crystal & space group & system & functional & remark & result \\
\hline
zinc-blende GaP & - & tin dopant on a phosphorus site, charge -1, no free-carrier scattering, 1e20 defects/cm³ & PBEsol (partly with r2SCAN force constants) + T-matrix and Boltzmann transport & the same calculation in r2SCAN missed its lab check on dopants that give free carriers; the defect's scattering is probably a little low & mode-averaged phonon-defect scattering rate at ν = 0.5 THz 0.025 ns⁻¹; mode-averaged phonon-defect scattering rate at ν = 1 THz 0.60 ns⁻¹; mode-averaged phonon-defect scattering rate at ν = 1.5 THz 9.2 ns⁻¹; mode-averaged phonon-defect scattering rate at ν = 2 THz 150 ns⁻¹; mode-averaged phonon-defect scattering rate at ν = 3 THz 63 ns⁻¹ \\
F$_{2}$ adsorbed on amorphous Si$_{3}$N$_{4}$ with 4.3 NH$_{2}$ and 4.3 NH per nm² & - & coverage 0.86 per nm², reacted: split into 2 × F (on Si), 1 F-F bond opened & r2SCAN+rVV10 & one small patch, and a learned potential made the glass; the surface is metastable, as it has a lower form & Σq_Bader over the original adsorbate atoms -1.77 e; vacuum energy level shift on adsorption 0.44 eV \\
first intermediate in the aqueous cleavage of the Si-N bond of Si(OH)3-NH2 (a cluster model of silicon nitride) by F⁻ & - & 2 further explicit waters, etchant at 1 mol/L, associative path; at this point: adduct & B3LYP-D4/C-PCM & - & d(Si–N) for the bond to the leaving group 1.754 Å; Si–F bond distance (new bond) 1.773 Å; angle of the new bond relative to the bond to the leaving group 88 degrees \\
the gas-phase dissociation TeCl(NEtMe)⁺ → Te(NEtMe) + Cl⁺ & - & - & ωB97M-V//ωB97X-D3(BJ) & not checked against measurements; the ion is at best metastable & E$_{diss}$ at 0 K 7.97 eV \\
interstitial H at the MoSi$_{2}$(110)/TaN(0001) coincidence interface (tetragonal MoSi$_{2}$, N-terminated WC-type TaN) & - & one solute atom per 0.71 nm², matched at 4:9 surface cells, rotated by 0.1°, TaN strained by 2.8% and 2.5% & RPBE & not checked against measurements; an idealized interface, with no sites tried inside the TaN & E$_{seg}$ at the most stable site, relative to a bulk MoSi$_{2}$ interstitial site (negative = bound) -1.74 eV \\
(0001) surface of ruthenium with every fcc hollow occupied by one hydrogen atom & - & C atom (in C6H16N, which has no bond to the surface; bonded to 3 H and C; one of 3 alike) of reacted NEt3 (turned into C6H16N (with H from the slab, with no bond to the surface)), coverage 0.99 per nm² & PBEsol ΔSCF on r2SCAN+rVV10 geometries & its lab check passed, but had no case like this; other products may be lower; the hole is probably overscreened in this small cell; a charge-transfer final state, so the main line may lie higher & BE(C 1s) relative to the Fermi edge with single-line experimental calibration 286.15 eV \\
low-density non-crystalline InGaZnO$_{4}$ (mass density 5.24 g/cm³) & - & Ga atom (bonded to 4 O; 3.08 Å from the defect) at interstitial H (charge -1; as H on metal; nearest metals Zn at 1.6 Å, In at 2.0 Å, Ga at 2.9 Å, Ga at 3.1 Å and In at 3.3 Å) & HSE06 on r2SCAN geometries & such values missed their lab check; a learned potential made the glass; usually not the lowest form at this charge & ⁷¹Ga C_Q 13.6 MHz \\
the reactant complex of the gas-phase ligand exchange Rh(acac)(cod) + Al(CH3)3 → Rh(CH3)(cod) + Al(acac)(CH3)2 & - & singlet; acac: acetylacetonate, cod: 1,5-cyclooctadiene & ωB97X-D3(BJ) & - & Rh-O internuclear distance for the bond broken in going from reactants to products 2.10 Å; Mayer bond order of the reaction's scissile Rh–O bond 0.53; Al-C internuclear distance for the bond broken in going from reactants to products 1.98 Å; Mayer bond order of the reaction's scissile Al–C bond 1.03; r(Rh–C) for the bond made in the reaction 3.11 Å; Rh-C Mayer bond order (bond formed by the reaction) 0.06 \\
Y$_{5}$Pt$_{3}$ & No. 193 & r2SCAN structure & r²SCAN & - & v$_{F}$ (Fermi-surface average) 2.65 ×10⁵ m/s \\
the gas-phase dissociative ionization e⁻ + NEtMe → MeN=CH2⁺ + CH3 + 2 e⁻ & - & parent molecule: ethylmethylaminyl radical & r2SCAN-D4//ωB97X-D3(BJ) & not checked against measurements & thermodynamic energy threshold E$_{thr}$ at 0 K 9.79 eV \\
YPd3S4 & Pm-3n & r2SCAN structure & r2SCAN + SOC + Boltzmann transport with a constant relaxation time & the same calculation in r2SCAN missed its lab check on Hall coefficients for a constant mean free path; the mean Hall coefficient's sign depends on the scattering that is assumed & weak-field ordinary Hall coefficient at 295 K -5.17 ×10⁻¹⁰ m³/C \\
reaction NH$_{3}$ + GeH$_{2}$(SiH$_{3}$)$_{2}$ → GeH$_{2}$(NH$_{2}$)(SiH$_{3}$) + SiH$_{4}$ in aqueous solution & - & undissociated molecules at 1 mol/L in pure water, no explicit solvent & ωB97M-V/SMD//B3LYP-D4 & checked against only a few measurements & Gibbs free energy change for the reaction at 25 °C 24.3 kJ mol⁻¹; electronic energy change of the reaction 31.9 kJ mol⁻¹ \\
H–Ge(100)(2×1) with one Ge–H bond per dimer atom & - & band of the antisymmetric C-H stretch of CH3 bonded to N (6 modes per cell) at the reacting site after the step Ge-H* + Hf(NEtMe)4 → Ge-Hf(NEtMe)3* + HNEtMe, 1.3 nm² cell & GGA-PBEsol & the product may have lower forms & intensity-weighted average harmonic wavenumber 2903 1/cm \\
amorphous Ga2O3 & - & Ga atom (bonded to 4 O; to 5 O without the defect; 3.41 Å from the defect) at an O vacancy (charge 0; the missing O was bonded to 3 Ga; nearest metals Ga at 1.3 Å, Ga at 1.8 Å, Ga at 1.9 Å, Ga at 3.2 Å and Ga at 3.4 Å) & r²SCAN & not checked against measurements; a learned potential made the glass; includes a lasting rearrangement of the glass; with the core hole its sign may differ & initial-state chemical shift of the Ga 1s binding energy from its mean in the defect-free film 0.12 eV; initial-state Ga 1s core-level shift (CLS) from the same atom's binding energy in the pristine structure 0.24 eV \\
gas-phase reaction WCl(OiPr)5 → WCl(OiPr)4 + OiPr & - & - & ωB97M-V//PBE0-D3(BJ) & not checked against measurements & DH_298 (bond dissociation enthalpy) 307.8 kJ mol⁻¹; Δ$_{r}$G (298 K, 1 bar) 243 kJ mol⁻¹; Δ$_{r}$G (500 K, 1 bar) 197 kJ mol⁻¹; Δ$_{r}$G (700 K, 1 bar) 152 kJ mol⁻¹ \\
*CH$_{3}$CHCH$_{2}$ → *CH$_{3}$CHCH + *H on NbSi$_{2}$(10$\bar{1}$2) (Si-terminated) & - & - & harmonic transition-state theory on rev-vdW-DF2 & this method missed its lab check on barriers & log₁₀ of the forward rate constant k$_{f}$ (s⁻¹) at 200 °C 5.8; log₁₀ of the forward rate constant k$_{f}$ (s⁻¹) at 300 °C 7.1; log₁₀ of the forward rate constant k$_{f}$ (s⁻¹) at 400 °C 8.0; log10 of the reverse reaction rate per site in s⁻¹ at unit coverages and 300 °C 3.5; common logarithm of the reaction probability per molecule striking the surface from the gas at 300 °C -1.7 \\